cubic ZrOSe (P213) by DFT-r2SCAN => compression modulus 133 GPa
triclinic In2Rb6NHS5 (P1) by r2SCAN+rVV10 => compression modulus 22 GPa
3C-SiC (F-43m) by r2SCAN+rVV10 => compression modulus 229 GPa [experiment: bulk modulus 210 GPa (cubic, 293 K, polycrystal average from single-crystal data)]
cubic WSc6N8 (Fm-3m) by DFT-r2SCAN => compression modulus 198 GPa